Q: What does DD-PBE0 on HSE06 geometries give for Ca on Al's site next to Ti on Al's site in wurtzite AlN (P63mc) (charge -1, spin 1/2, about Cs symmetry, nucleus: Al with 4 N at 1.83 to 1.90 Å, 3.1 Å from the atom with the most spin, mean of 2 alike) (remark: the isotropic part lacks core polarization)?
A: The ²⁷Al isotropic hyperfine coupling constant is 15.7 MHz and the ²⁷Al dipolar hyperfine coupling b (A_∥ = a_iso + 2b) is 0.89 MHz.

Task: estimate the HSE06 result for the Ge_Al-Ca_Al associate in sapphire (alumina) (charge +2, spin 1, about C1 symmetry, nucleus: Al with 6 O at 1.80 to 2.15 Å, 5.86 Å from the atom with the most spin) (remark: the isotropic part lacks core polarization).
Answer: ²⁷Al isotropic hyperfine coupling constant -12.3 MHz and ²⁷Al dipolar hyperfine coupling b (A_∥ = a_iso + 2b) 0.28 MHz